DFT results

Mo(CO)6 adsorbed on a full inhibitor layer of isopropanol (bound by iPrOH + OH* → C3H7O* + H2O; 3.6 per nm²) on amorphous Al2O3 with 7.2 OH per nm² (1.11 nm² cell, gas at 10 Pa) was studied in transition-state theory on r2SCAN+rVV10 (remark: not checked against measurements; one patch of a glass that a learned potential made; the slab has a lower form; with estimated vibrations), where its base-10 logarithm of the equilibrium fractional coverage of the intact adsorbate at 250 °C, without reactions equals -8.5.

Within transition-state theory on rev-vdW-DF2//r2SCAN+rVV10, PH3 adsorbed on methylated a-SiO2 (SiOCH model) with 2.8 Si-CH3 and 1.4 OH per nm² (at a gas pressure of 10 Pa, in a 1.45 nm² simulation cell) (remark: not checked against measurements; one patch of a glass that a learned potential made; the slab may have a lower form) is found to have a base-10 logarithm of the equilibrium fractional coverage of the intact adsorbate at 250 °C, without reactions of -7.0.

Tetrakis(ethylmethylamido)hafnium adsorbed on a full inhibitor layer of (dimethylamino)trimethylsilane (bound by SiMe3(NMe2) → SiC5H14N* + ½ H2; 1.9 per nm²), less one molecule per cell, on Ru(0001) (clean surface) (at a gas pressure of 10 Pa, in a 1.57 nm² simulation cell) was studied in transition-state theory on r2SCAN+rVV10 (remark: not checked against measurements; the inhibitors move aside, over an unknown barrier; with estimated vibrations), where its base-10 logarithm of the equilibrium fractional coverage of the intact adsorbate at 250 °C, without reactions equals 0.0.

Si2Cl6 adsorbed on amorphous Si3N4, surface groups: 4.3 NH2/nm² + 4.3 NH/nm² (at a gas pressure of 10 Pa, in a 1.16 nm² simulation cell) was studied in transition-state theory on HSE06-D3(BJ)//r2SCAN+rVV10 (remark: not checked against measurements; includes a surface proton's move; one patch of a glass that a learned potential made; the slab has a lower form), where its base-10 logarithm of the equilibrium fractional coverage of the intact adsorbate at 250 °C, without reactions equals -1.2.

HfCl4 adsorbed on a full inhibitor layer of 3-hexyne (bound by hexyne → C6H9* + ½ H2; 3.4 per nm²), less one molecule per cell, on W(110) (clean surface) (at a gas pressure of 10 Pa, in a 1.48 nm² simulation cell) was studied in transition-state theory on r2SCAN+rVV10 (remark: not checked against measurements; with estimated vibrations), where its base-10 logarithm of the equilibrium fractional coverage of the intact adsorbate at 250 °C, without reactions equals -7.5.